At the DFT (PBEsol) level, a (10-10) slab of Fe2Si (diiron silicide) (space group No. 189) (slab thickness = 11.1 Å) shows a work function of 4.88 eV.
At the DFT (PBEsol) level, neutral interstitial helium in Y3NiZn2Al3 (space group No. 189) (supercell size: 27 atoms, reference: pure elements) shows a formation energy of 2.00 eV.
According to rev-vdW-DF2, a sheet of NbSnSe4 (space group C2/m) (2 layers) (remark: doubtful) has a work function of 5.63 eV.
According to DFT-LDA, a (010) slab of CaHOF (space group No. 31) (slab thickness = 11.1 Å) has a surface energy of 0.61 J/m².
According to PBEsol+D3(BJ), InGa3AlP5 (space group No. 8) has a calculated band gap of 1.38 eV.
At the vdW-DF3-opt1 level, the (110) surface of LaYRuPd (space group F-43m) (9.9 Å film) shows a work function of 3.44 eV.
According to HISS, Zr substituting for Nb (site 2 of 2) in PtTiNb2S8 (space group P3m1) (1 in 8) has a density of states within about 0.4 eV of the Fermi level of 0.238 states/eV per atom.
At the hybrid DFT (HSE06) level, a (001)-oriented slab of Rb (elemental rubidium) (thickness of about 11 Å, with substitution of the outermost Rb by Na) (remark: doubtful) shows a work function of 2.54 eV.